Calculated properties

InGaSe2, neutral Ga vacancy in a sheet, 48-atom cell; PBE+D3(BJ); WF: 5.17 eV
ordered In$_{0.75}$Ga$_{0.25}$Te$_{0.5}$Se$_{0.25}$S$_{0.25}$, two-dimensional crystal; DFT-r2SCAN; electron affinity (EA): 4.17 eV